Simulation summary

Compound  Symmetry  Case  Method  Bulk modulus B [GPa]
Ag1 K5 O2 Se1  P4/mmm  keeping the K5AgO2Po lattice  PET-MAD-S 1.6 (machine-learned potential)  19
Ge1 V7  Pm-3  -  PET-OMat-S (machine-learned potential)  179
HfH2Se2  C2/m  -  rev-vdW-DF2  16
Co4 Ta1 Ti3  R-3m  -  EAM (force field)  140
Li2 Lu2 Pb1 Pd2 Si1  R3m  -  r2SCAN  94
Au1 Ga2 In1 P4  P-42m  -  GFN1-xTB (tight binding)  73
Cd1 Hg1 S4 Zn2  I-42m  -  MACE-MPA-0 (machine-learned potential)  59
Au1 Ba6 Mg1  I4/mmm  -  PET-OMat-S (machine-learned potential)  11